Q: What does GFN1-xTB (tight binding) give for 2H-WSe2 (space group P63/mmc, no. 194) (-1% equibiaxial strain in (0001))?
A: The electron band mass is 0.51 mₑ.